Simulation summary

r2SCAN + SOC predicts that holes in CsLaS2 [R-3m] has a (S²σ/τ)_max at T = 300 K of 26 ×10¹⁰ W/(m K² s), a (S²σ/τ)_max at T = 600 K of 46 ×10¹⁰ W/(m K² s) and a (S²σ/τ)_max at T = 900 K of 54 ×10¹⁰ W/(m K² s).